Simulation summary

formula  case  method  remark  initial-state contribution to the Ga 1s binding energy shift from the average over Ga atoms in the defect-free film [eV]  defect-induced initial-state shift in the Ga 1s binding energy of the same atom [eV]
am-Ga₂O₃  Ga atom (with a share of the trapped electrons; neighbours O at 1.83, 1.87 and 1.97 Å; nearest metal Ga at 2.52 Å; 1.8 Å from the defect) at an O vacancy (charge 0; the missing O was bonded to 3 Ga; nearest metals Ga at 1.4 Å, Ga at 1.8 Å, Ga at 2.2 Å, Ga at 2.8 Å and Ga at 3.0 Å)  DFT (r2SCAN)  not checked against measurements; a learned potential made the glass; with the core hole its sign may differ  0.03  -0.02
amorphous In-Ga-Zn oxide (In:Ga:Zn = 1:4:1)  Ga atom (bonded to 4 O; 3.30 Å from the defect) at an O vacancy holding one H (charge -1; as H on metal; the missing O was bonded to 3 Ga; nearest metals Ga at 1.5 Å, Ga at 2.1 Å, Ga at 2.4 Å, Ga at 3.7 Å and Ga at 3.8 Å)  DFT (r2SCAN)  not checked against measurements; a learned potential made the glass; metals trap two of the electrons, and in HSE06 such forms are almost never as stable as charge +1; without the cell's charged background, about 0.2 eV higher per unit of positive charge; with the core hole its sign may differ  -0.20  0.11
amorphous Ga-Zn oxide (Ga:Zn = 1:1)  Ga atom (bonded to 4 O; 2.58 Å from the defect) at interstitial H (charge +1; as a hydroxyl; nearest metals Zn at 2.3 Å, Ga at 2.6 Å, Ga at 2.6 Å, Zn at 2.6 Å and Zn at 2.7 Å)  DFT (r2SCAN)  not checked against measurements; a learned potential made the glass; without the cell's charged background, about 0.2 eV higher per unit of positive charge; with the core hole its sign may differ  0.17  0.33
amorphous Ga-Zn oxide (Ga:Zn = 2:1)  Ga atom (bonded to 4 O; 2.50 Å from the defect) at interstitial H (charge -1; as H on metal; nearest metals Zn at 1.7 Å, Zn at 1.7 Å, Ga at 2.5 Å, Ga at 3.1 Å and Ga at 3.3 Å)  DFT (r2SCAN)  not checked against measurements; a learned potential made the glass; usually not the lowest form at this charge; includes a lasting rearrangement of the glass; without the cell's charged background, about 0.2 eV higher per unit of positive charge; with the core hole its sign may differ  0.38  0.29
amorphous In-Ga oxide (In:Ga = 1:5)  Ga atom (bonded to 4 O; 3.25 Å from the defect) at an O vacancy holding one H (charge -1; as H on metal; the missing O was bonded to 3 Ga; nearest metals Ga at 1.9 Å, Ga at 2.1 Å, Ga at 2.2 Å, Ga at 3.2 Å and Ga at 3.3 Å)  DFT (r2SCAN)  not checked against measurements; a learned potential made the glass; metals trap two of the electrons, and in HSE06 such forms are almost never as stable as charge +1; without the cell's charged background, about 0.2 eV higher per unit of positive charge; with the core hole its sign may differ  -0.12  0.00
Ga-Zn-O in the amorphous phase (Ga:Zn at. ratio 5:1)  Ga atom (bonded to 5 O; to 4 O without the defect; 3.58 Å from the defect) at an O vacancy (charge +2; the missing O was bonded to 2 Ga and 1 Zn; nearest metals Ga at 2.0 Å, Ga at 2.1 Å, Zn at 2.5 Å, Ga at 3.6 Å and Zn at 3.7 Å)  DFT (r2SCAN)  not checked against measurements; a learned potential made the glass; without the cell's charged background, about 0.2 eV higher per unit of positive charge; with the core hole its sign may differ  0.65  0.27
In-Ga-O in the amorphous phase (In:Ga at. ratio 1:2)  Ga atom (bonded to 5 O; to 4 O without the defect; 2.63 Å from the defect) at an O vacancy (charge +2; the missing O was bonded to 3 Ga; nearest metals Ga at 1.9 Å, Ga at 2.2 Å, Ga at 2.6 Å, In at 2.8 Å and Ga at 3.1 Å)  DFT (r2SCAN)  not checked against measurements; a learned potential made the glass; includes a lasting rearrangement of the glass; without the cell's charged background, about 0.2 eV higher per unit of positive charge; with the core hole its sign may differ  0.31  0.26
a-InGaZnO₄ cooled at a rate of 3 × 10¹² K/s  Ga atom (bonded to 4 O; 3.78 Å from the defect) at an O vacancy holding one H (charge -1; as H on metal; the missing O was bonded to 1 In, 1 Ga and 1 Zn; nearest metals Ga at 1.6 Å, In at 1.9 Å, Zn at 1.9 Å, Ga at 3.2 Å and In at 3.5 Å)  DFT (r2SCAN)  not checked against measurements; a learned potential made the glass; metals trap two of the electrons, and in HSE06 such forms are almost never as stable as charge +1; includes a lasting rearrangement of the glass; without the cell's charged background, about 0.2 eV higher per unit of positive charge; with the core hole its sign may differ  0.20  -0.01